Computed values

With ωB97M-V/C-PCM//B3LYP-D4, we obtain for the aqueous cleavage of the Ge-H bond of Ge(SiH3)3-H (a cluster model of SiGe) by HF2⁻ with NH4⁺ (3 further explicit waters, etchant at 1 mol/L, its parts already together, direct path with no adduct) (remark: this method missed its lab check) a ΔG of the reactant complex vs. separated reactants (25 °C) of 36.9 kJ mol⁻¹, a Gibbs energy of the transition state relative to the separated reactants (2 Ge-F bonds form, Ge-H breaks and H transfer, 25 °C) of 143.8 kJ/mol and a G_rel of the product complex (25 °C, reference: infinitely separated reactants) of 28.3 kJ mol⁻¹.